Computed values

Compound; Symmetry; Functional; Minimum nearest-neighbour distance [Å]
Hf2Zr2AuCu; C2/m; PBEsol; 2.854